orthorhombic NbRuSi (Pnma) | r2SCAN | absorption of a small sphere in water (400 to 700 nm) 11 μm²/μm³ | absorption of a small sphere in water (700 to 1350 nm) 3.8 μm²/μm³
hexagonal BaAgSn (P63/mmc) | r2SCAN | absorption of a small sphere in water (400 to 700 nm) 31 μm²/μm³ | absorption of a small sphere in water (700 to 1350 nm) 4.8 μm²/μm³
Pt2Ga (Pmma) | r2SCAN | absorption of a small sphere in water (400 to 700 nm) 12 μm²/μm³ | absorption of a small sphere in water (700 to 1350 nm) 2.4 μm²/μm³
tetragonal YMgSb (I4/mmm) | r²SCAN+rVV10 | absorption of a small sphere in water (400 to 700 nm) 13 μm²/μm³ | absorption of a small sphere in water (700 to 1350 nm) 10 μm²/μm³